Calculated properties

Crystal  Space group  Case  Functional  Result
C4N6  Cmce  -  r2SCAN meta-GGA  density 1.49 g/cm³; energy above competing phases 716 meV/atom; cohesive energy 5.21 eV/atom
Fe8Co2Ga  C2/m  (51-1) surface  r2SCAN meta-GGA  adsorption energy of O by r2SCAN -1.012 eV